Calculated properties

HSE06+D3 predicts that BeBr2FrH [P2_12_12_1] has a total magnetic moment per atom of 0.0 μB per atom.
r2SCAN meta-GGA gives the lithium lanthanum germanide Li2LaGe [Fm-3m] a mass density of 4.91 g/cm^3, a ΔE vs. competing phases of 140 meV atom⁻¹, a cohesive energy (E_coh) of 3.19 eV per atom and an electronic density of states at the Fermi level N(EF) of 0.32 per eV per atom.
r2SCAN meta-GGA gives the thorium iridium boride ThIr4B4 [P4_2/n] an atomic volume of 13 Å³ per atom.
r²SCAN+rVV10 predicts that CrF3 [Fddd] has an atomic volume of 13 Å³ per atom.